Simulation summary

tetragonal Ba₃PbCa₄Te₈ in No. 139
functional: r2SCAN meta-GGA
conduction-band effective mass: 0.40 m_0

orthorhombic Zr₃CoGe₂ in No. 62
functional: DFT-LDA
remark: doubtful: it includes the strain energy of another functional's geometry
formation energy: -0.74 eV per atom

SrAsH in R3m, neutral H vacancy, 48-atom cell
functional: r2SCAN meta-GGA
average outward displacement of the defect's nearest neighbors: -0.061 Å
largest displacement of a host atom: 0.080 Å

SbAsSSe2 in Cm
functional: r2SCAN+D3(BJ)
conduction-band effective mass: 0.19 m_0

tetragonal ScPt₂Si₂ in No. 129, tantalum-on-scandium substitution (Ta_Sc), substituted fraction x = 1/8
functional: r2SCAN+SOC
D(E) averaged from about 0.4 eV below to about 0.4 eV above EF: 0.362 states/eV per atom

tetragonal Fe₃Co₄ in No. 139
functional: MACE-MPA-0 (machine-learned potential)
lowest zone-center optical phonon frequency (negative if imaginary): 123.5 1/cm

NbV₂Ga₂, thin (001)-oriented layer, approximately 10 Å in thickness, {110}-oriented in the parent tetragonal frame, tantalum in place of the outermost vanadium
functional: HSE06 hybrid DFT
remark: doubtful: the cells may be in different spin or electronic states, so their differences needn't come from the stated change
D(E) averaged from about 0.2 eV below to about 0.2 eV above EF: 0.543 states/eV per atom

tetragonal IrGaAl₄ in No. 141, (010) slab, 8.4 Å slab
functional: HSE06 hybrid DFT
work function: 4.51 eV

hexagonal Ti₅In₃ in No. 193, magnesium-on-indium substitution (Mg_In), substituted fraction x = 1/12
functional: r2SCAN meta-GGA
D(E) averaged from about 0.4 eV below to about 0.4 eV above EF: 1.156 states/eV per atom

orthorhombic Hf₂CrN₃ in No. 71
functional: MACE-MPA-0 (machine-learned potential)
modulus of rigidity (Hill average): 95.44 GPa
Hill Young's modulus EH: 249.7 GPa
VRH Poisson's ratio: 0.308
polycrystalline P-wave velocity: 5.451 km/s
transverse acoustic velocity vT in polycrystalline form: 2.870 km/s
θD^el: 432.6 K

NbWMo2 in Immm, (100) surface, 9.5 Å film
functional: r2SCAN meta-GGA
D(E) averaged from about 0.2 eV below to about 0.2 eV above EF: 0.893 states/eV per atom

tetragonal MnSn₂ (manganese distannide) in No. 140, tantalum-on-manganese substitution (Ta_Mn), substituted fraction x = 1/8
functional: r2SCAN meta-GGA
lattice parameter a: 6.795 Å
lattice parameter c: 5.516 Å
avg. dopant–NN distance (10 neighbors): 2.881 Å
change in cell volume per atom: -0.964 %

Cd7S2Te5 in R3m, neutral Cd vacancy (site 3 of 7), 42-atom cell
functional: HISS
remark: doubtful: the moment doesn't fit the electron count, so bands are partly filled on this k-mesh
theoretical maximum gap around the Fermi energy: 0.811 eV
theoretical electronic gap between occupied and empty levels: 0.000 eV
net magnetic moment of the simulation cell (spin only): 0.703 μ_B
largest local spin magnetic moment μ_spin: 0.134 μ_B

tetragonal La₄AgZn₃ in No. 123, scandium-on-lanthanum substitution (Sc_La) (next to 4 Ag, 6 La and 4 Zn), substituted fraction x = 1/16
functional: PET-OMat-S (machine-learned potential)
substitution energy: 0.14 eV

trigonal Al₂B₆N₅P₃ in No. 156
functional: r2SCAN meta-GGA
lattice parameter a: 2.954 Å
lattice parameter c: 19.72 Å

triclinic Ga₇NP₂As₄ in No. 1, neutral gallium monovacancy (V_Ga) (site 5 of 7), 28-atom cell, μi = μi(pure element)
functional: HSE06 hybrid DFT
remark: doubtful: it includes the strain energy of another functional's geometry
ΔEf: 4.90 eV

monoclinic Hf₂PdSi₂ in No. 12, (100) slab, 17.9 Å slab
functional: r2SCAN meta-GGA
D(E) averaged from about 0.2 eV below to about 0.2 eV above EF: 0.415 states/eV per atom

β-polonium, (101̄0) slab, 6.9 Å slab
functional: HSE06 hybrid DFT
remark: doubtful
work function: 4.70 eV

rhombohedral NbSeTe in No. 160, freestanding sheet, 2-layer
functional: r2SCAN+D3(BJ)
cleavage energy Ecl: 0.50 J/m^2

orthorhombic BaYCuSe₃ in No. 63, cesium-on-barium substitution (Cs_Ba), substituted fraction x = 1/6
functional: HSE06 hybrid DFT
theoretical maximum gap around the Fermi energy: 1.871 eV
theoretical electronic gap between occupied and empty levels: 0.000 eV

SrMgAgAl2 in Imm2, neutral Al vacancy (5-fold site), 25-atom cell, from the pure elements
functional: rev-vdW-DF2
remark: doubtful: it includes the strain energy of another functional's geometry
ΔEf: 1.06 eV

monoclinic SnGe₂ in No. 8, silicon-on-tin substitution (Si_Sn) (next to 1 Ge and 3 Sn), substituted fraction x = 1/12
functional: r2SCAN meta-GGA
remark: doubtful: the average over energy may be far from the value at the Fermi level itself, and can even change the other way
D(E) averaged from about 0.4 eV below to about 0.4 eV above EF: 0.065 states/eV per atom

GaAl3Sb4 in Cc, neutral Sb vacancy (site 4 of 4), 32-atom cell, from the pure elements
functional: r2SCAN meta-GGA
ΔEf: 3.79 eV

Cd2P2O7 in P-1, neutral Li interstitial, 44-atom cell, from the pure elements
functional: DFT-LDA
remark: doubtful: it includes the strain energy of another functional's geometry
ΔEf: -0.98 eV